Simulation summary

formula & case & theory & remark & result \\
\hline
a-SiO2 with CH3 bonded to surface Si at 4.1 groups/nm² & C atom (bonded to 3 H and O; C-O 1.42 Å; one of 2 alike) of intact adsorbed Hf(OMe)4, 0.69 nm⁻² coverage & r2SCAN ΔSCF on r2SCAN+rVV10 geometries & its lab check passed, but had no case like this; one small patch, and a learned potential made the glass & C 1s binding energy (referenced to the vacuum level of the adsorbate-free surface, calibrated to one measured line) 290.76 eV \\
clean Ru(0001) surface & C atom (bonded to H and 2 C, and to Ru of the surface; one of 2 alike) of intact adsorbed Mo(C6H6)2, 0.99 nm⁻² coverage & RPBE ΔSCF on r2SCAN+rVV10 geometries & its lab check passed, but had no case like this; partly dissociated, with a bond stretched by over 18%; at best metastable, as a reacted form is lower & C 1s core-level binding energy (CLBE, Fermi-level reference, aligned to one measured peak) 284.41 eV \\
HfO2(-111) (monoclinic, hydroxylated, 2.3 terminal OH nm⁻² + 2.3 bridging OH nm⁻²) & C atom (in C3H8HfN; bonded to 2 H, N and C) of the adsorbed product of the step O-H* + (O)2Hf(NEtMe)2* → (O)3Hf(NEtMe)* + HNEtMe (earlier: Hf(NEtMe)4 binds at O-H and loses NEtMe as HNEtMe, then the grafted group loses NEtMe as HNEtMe to another O-H), 0.76 nm⁻² coverage & r2SCAN ΔSCF on r2SCAN+rVV10 geometries & its lab check passed, but had no case like this; the product may have lower forms & C 1s binding energy (referenced to the vacuum level of the adsorbate-free surface, calibrated to one measured line) 290.84 eV \\